Calculated properties

When La2Pd4Ge3P (P-4m2, no. 115) is calculated with r2SCAN, the interband part of Im ε(ω) at a photon energy of 3 eV is 7.7 and the interband part of Im ε(ω) at a photon energy of 5 eV is 7.6. We ran r2SCAN on VCrIrPt (Pmmm, no. 47) and found that its average interband ε₂ between 800 and 2500 nm is 29. We ran r2SCAN on Sr2B2S5 (P1, no. 1) and found that its band gap Eg neglecting spin-orbit coupling (r2SCAN) is 2.98 eV. When Tl3CeDy2S6 (C2/m, no. 12) is calculated with r2SCAN+rVV10, the ΔHf is -1.71 eV atom⁻¹. When Ba3BiFe2O9 (P-3m1, no. 164) is calculated with r2SCAN+U (remark: metallic, and in good metals electrons carry most of the heat), the K/G is 1.70, the speed of longitudinal sound waves is 5.97 km/s, the transverse speed of sound is 3.43 km/s, the average sound velocity is 3.81 km/s, the θ_Debye is 476 K and the minimum lattice thermal conductivity is 1.3 W/(m K). When CdVO3Cl (Pnma, no. 62) is calculated with r2SCAN, the DOS effective mass md* of the conduction band is 15 m_0, the electron effective density of states (Nc) at 300 K is 1.4e+21 cm⁻³, the energy separation between the two lowest conduction bands is 0.00 eV, the valence-band hole effective mass is 5.5 m_0, the mh* (DOS) is 12 m_0 and the NV (300 K) is 1e+21 cm⁻³. When Ni2PtAl (P4/mmm) is calculated with r2SCAN, the Ni-projected spin moment magnitude from a calculation with spin-orbit coupling is 0.48 μB and the net spin magnetic moment including spin–orbit interaction is 0.90 μB per formula unit. We ran HSE06 on Ag2MnCr2S6 (C2/m, no. 12) and found that its calculated min. direct gap is 1.33 eV. We ran r2SCAN on Li2PaUO6 (R-3, no. 148) and found that its energy offset ΔE to the next same-spin valence band is 1.89 eV and its separation of the valence-band edges of the two spin channels is 1.86 eV. We ran r2SCAN on FrMn5Se8 (C2/m, no. 12) and found that its average Bader volume of Fr is 37.6 Å3, its average Bader volume of Mn is 11.4 Å3 and its average Bader volume of Se is 29.2 Å3. We ran r2SCAN on SrSnO3 (P21/m) and found that its conduction-band effective mass 12° off the bc-plane normal is 0.42 m_0, its electron effective mass me* at 12° from c is 0.44 m_0 and its electron m* (∥ b) is 0.45 m_0. We ran r2SCAN+rVV10 on LaY2Te3 (Immm, no. 71) and found that its average net Bader charge per La atom is 1.43 e, its average net Bader charge per Y atom is 1.65 e and its average net Bader charge per Te atom is -1.58 e.